First-principles data

* cubic ZnSe, (110) facet, 7.9 Å thick: Stillinger-Weber (force field) surface energy 0.95 J m⁻² [lab value: surface energy = 0.6 J/m² ((110) face, fracture energy, fracture experiments)]
* Ta₂VC₃ in Immm, (010) facet, 6.5 Å thick: PBE (remark: doubtful: it includes the strain energy of another functional's geometry) surface energy 1.48 J m⁻²
* Ga₅AlN₆ in P31m, (101̄0) facet, 14.4 Å thick: MACE-MPA-0 (machine-learned potential) surface energy 1.58 J m⁻²
* MnCoB4 in Pmm2, (110) surface, 9.4 Å film: PBEsol (remark: doubtful) surface energy 2.65 J m⁻²
* MgO in P42/mnm, (100) surface, 8.3 Å film: PBE surface energy 0.91 J m⁻² [lab value: MgO (phase not stated): surface energy = 1.2 J/m² ((100) face, 77 K, effective fracture surface energy, in liquid N2, cleavage)]
* InGa2Al3As6 in Cm, (010) surface, 18.3 Å film: PET-OMAD-S (machine-learned potential) surface energy 0.69 J m⁻²
* CdZn2Se3 in P3m1, (11-20) surface, 8.1 Å film: Stillinger-Weber (force field) surface energy 0.86 J m⁻²
* φ-AgIn₂, (101) facet, 11.2 Å thick: PBE surface energy 0.45 J m⁻²
* Hf₂Ge in I4/mcm, (101) facet, 10.3 Å thick: MACE-MPA-0 (machine-learned potential) surface energy 1.83 J m⁻²
* eta-AuSn4 in Ccce, (001) surface, 6.5 Å film: MACE-MPA-0 (machine-learned potential) surface energy 0.37 J m⁻²
* Sc₃InN₄ in C2/m, (010) facet, 6.4 Å thick: PBEsol surface energy 2.38 J m⁻²
* Al₂InGa₃Sb₆ in Cm, (010) facet, 19.7 Å thick: LDA (remark: doubtful: it includes the strain energy of another functional's geometry) surface energy 0.68 J m⁻²
* PtCu2Al2 in C2/m, (001) surface, 8.9 Å film: PET-OMat-S (machine-learned potential) surface energy 1.51 J m⁻²
* Y2PtZn in P4/mmm, (110) surface, 10.1 Å film: PBE surface energy 1.04 J m⁻²
* ZrTi₄N₅ in Immm, (001) facet, 22.8 Å thick: MACE-MPA-0 (machine-learned potential) surface energy 2.40 J m⁻²
* NiO in Fm-3m, (110) surface, 4.5 Å film: SevenNet-l3i5 (machine-learned potential) (remark: not the ground state) surface energy 2.05 J m⁻²
* Ti₂TaWN₂ in P4mm, (110) facet, 4.3 Å thick: PBEsol surface energy 1.74 J m⁻²
* antifluorite Mg2Sn in Fm-3m, (110) surface, 9.5 Å film: PET-OMAD-S (machine-learned potential) surface energy 0.65 J m⁻²
* AgAlTe₂ in P3m1, (112̄0) facet, 4.4 Å thick: PET-MAD-S 1.6 (machine-learned potential) surface energy 0.15 J m⁻²
* MnP-type PtSi, (001) facet, 12.0 Å thick: PBE surface energy 1.43 J m⁻²
* HfZrSi₂ in P2₁/m, (010) facet, 7.6 Å thick: WC (remark: doubtful: it includes the strain energy of another functional's geometry) surface energy 2.02 J m⁻²
* rutile TiO₂, (110) facet, 9.7 Å thick: MACE-MPA-0+D3(BJ) (machine-learned potential) surface energy 0.98 J m⁻² [lab value: TiO2 (rutile, P42/mnm): mean surface energy = 2.2 J/m² (calorimetry)]
* BeCoNiGe in F-43m, (110) surface, 7.7 Å film: PBEsol surface energy 1.59 J m⁻²
* Cu₂GaBS₄ in I4̄, (100) facet, 7.6 Å thick: PET-MAD-S 1.6 (machine-learned potential) surface energy 1.11 J m⁻²